{"formula": "AlVO4", "sg": "P-1, no. 2", "case": "holes", "xc": "HSE06 + spin-orbit coupling", "remark": "The holes are so heavy that they may hop rather than move in bands, which the calculation assumes", "S (900 K, doping 1e+18 cm⁻³) [uV/K]": 788, "S (900 K, doping 1e+19 cm⁻³) [uV/K]": 590, "S (900 K, doping 1e+20 cm⁻³) [uV/K]": 392, "S (900 K, doping 1e+21 cm⁻³) [uV/K]": 194}